{"compound": "Lu-Mn-Sn compound LuMn2Sn2", "space_group": "I4/mmm", "method": "SCAN+rVV10", "remark": "not the ground state; doubtful: it includes the strain energy of another functional's geometry", "formation energy per atom [eV per atom]": -0.2}
{"compound": "Mo-Ru-Fe compound MoRuFe2", "space_group": "P4/mmm", "method": "PBEsol", "remark": "not the ground state", "formation energy per atom [eV per atom]": 0.0}
{"compound": "SnHgSe2", "space_group": "P3m1", "method": "r2SCAN+rVV10", "formation energy per atom [eV per atom]": -0.2}
{"compound": "K-Cu compound K2Cu", "space_group": "P6/mmm", "method": "rMS-RPBEl", "formation energy per atom [eV per atom]": 0.6}
{"compound": "Hf-Ni compound Hf3Ni", "space_group": "Cmcm", "method": "BEEF-vdW", "remark": "doubtful: it includes the strain energy of another functional's geometry", "formation energy per atom [eV per atom]": -0.2}
{"compound": "Ca-Cu-Zn compound Ca4Cu3Zn", "space_group": "Pmm2", "method": "HSE06", "remark": "doubtful: it includes the strain energy of another functional's geometry", "formation energy per atom [eV per atom]": -0.1}
{"compound": "Ti3IrPt2Si3 (titanium iridium platinum silicide)", "space_group": "P3m1", "method": "rMS-RPBEl", "remark": "doubtful: it includes the strain energy of another functional's geometry", "formation energy per atom [eV per atom]": -0.6}
{"compound": "Hf-Co-Ga compound HfCoGa5", "space_group": "P4/mmm", "method": "r2SCAN+rVV10", "formation energy per atom [eV per atom]": -0.4}
{"compound": "Ca2Ir4ZnPb3", "space_group": "P-4m2", "method": "optB88-vdW", "remark": "doubtful: it includes the strain energy of another functional's geometry", "formation energy per atom [eV per atom]": -0.1}
{"compound": "AsAuSb", "space_group": "P2_13", "method": "PET-OMAD-S (machine-learned potential)", "formation energy per atom [eV per atom]": -0.1}
{"compound": "GeSSe5Sn2", "space_group": "P3m1", "method": "mBEEF", "remark": "doubtful: it includes the strain energy of another functional's geometry", "formation energy per atom [eV per atom]": -0.2}
{"compound": "Sr2Co3Ag4", "space_group": "Fmmm", "method": "PBEsol", "remark": "not the ground state", "formation energy per atom [eV per atom]": 0.1}